DFT results

1. KSnBr3 (Pnma): HSE theoretical electronic band gap 3.40 eV
2. (110)-oriented Ag2 Mg1 S4 Si1 surface (I-42m), slab: large: the study of adsorption in HSE06 (starting from r2SCAN's structures) H adsorption energy (HSE06) 1.13 eV
3. Sc2O2Te (I4/mmm): r²SCAN shear modulus μ 45 GPa, E-modulus 118 GPa
4. La2 N3 W1 (C2/m), v_N^×, N-rich conditions: r²SCAN E_f 2.51 eV
5. Re3 Se6 Tl2 (C2/c), As_Se: the study of a defect (r2SCAN+rVV10, against HSE06's band edges) formation energy of the defect with the Fermi level at mid-gap, under growth conditions that favour it 0.09 eV
6. Mn1 Ru4 Ta3 (P4/mmm): r²SCAN shear modulus μ 105 GPa, E-modulus 277 GPa
7. Mo4 W3 (I4/mmm): r²SCAN crystal density 14.07 g/cm^3, decomposition energy (negative if stable) 6 meV atom⁻¹, atomisation energy per atom 6.63 eV per atom, total DOS at the Fermi energy 0.52 per eV per atom
8. K2 P1 (R-3m): r²SCAN theoretical electronic band gap 0.35 eV
9. Fe1 Mn2 O12 P3 (Pm): r2SCAN+U (on a learned potential's structures, which DFT didn't relax again where its forces were small, with any size correction from that potential's own relaxations) 3D migration barrier of interstitial H 1.111 eV
10. Sc2TiO5 (Cmc21): HSE06 with spin-orbit coupling where it matters, over all directions electron effective mass m* 2.93 m_0
11. chalcopyrite MgGeAs2: derived from HSE06, and from the study of doping limits (r2SCAN+rVV10, against HSE06's band edges) energy difference between the n-type and p-type doping limits 1.27 eV
12. Eu3SnO (Pm-3m): r²SCAN elongation of the Wulff polyhedron 1, flatness of the equilibrium crystal habit 1, Wulff area fraction of the main facet family 39 %, average surface energy of the equilibrium crystal shape 0.852 J m-2, energy of formation of a 5 nm nanocrystal -1.574 eV per atom, Wulff crystal sphericity 0.97
13. Nb4MoC4 (I4/m): r²SCAN compression modulus 266 GPa
14. NbCoB2 (Pnma), (001) surface: r²SCAN work function 4.60 eV
15. (10-10)-oriented Cd2 O4 Sn1 surface (R-3): r²SCAN surface energy γ 0.79 J m-2
16. Li5 Ni3 O10 Sn2 (P1): r2SCAN+U crystal density 5.36 g/cm^3, decomposition energy (negative if stable) 15 meV atom⁻¹
17. CoNi2AlSi5 (C2/c), (100) surface, no spin: r²SCAN work function 5.14 eV
18. Ag1 In1 Te3 Zn1 (C222): HSE theoretical electronic band gap 1.02 eV
19. Ag2InGaTe4 (I-4), (110) surface: r²SCAN surface energy γ 0.49 J m-2
20. C2 Hf2 Nb1 (C2/m): r²SCAN average volume per atom 14.3 Å^3/atom
21. Cu12 Sc11 Se36 Sr12 Y1 (C2/m): HSE theoretical band gap with SOC 1.49 eV
22. orthorhombic SrSnO3 (Pnma): r²SCAN (remark: no self-trapped carrier was found) EST (electron) 0.00 eV
23. As1 Pd1 S1 (P2_13), v_As^×: r²SCAN vacancy-induced Δμ_tot 0.00 μB
24. Be1 O4 Zn3 (I-42m): DD-RSH-CAM with spin-orbit coupling theoretical minimum direct energy gap less the fundamental gap with the dielectric-dependent range-separated hybrid DD-RSH-CAM 0.00 eV